DFT results

| crystal | symmetry | measured | functional | result |
|---|---|---|---|---|
| ordered W0.25Mo0.75 | Fm-3m | - | r2SCAN meta-GGA | mean atomic volume 15.7 Å3/atom |
| B-phase vanadium(IV) oxide | - | density = 4.05 g/cm³ (VO2(B)); VO2 (monoclinic, P21/c): cohesive energy = 5.9241 eV per atom (0 K) | r2SCAN meta-GGA | density ρ 4.07 g/cm3; energy relative to competing phases -12 meV atom⁻¹; cohesive energy per atom 6.09 eV atom⁻¹; DOS at the Fermi level 0.30 per eV per atom |